Simulation summary

We ran r²SCAN on Hf3MoN2 (Imm2, no. 44) and found that its calculated band-gap energy is 0.00 eV.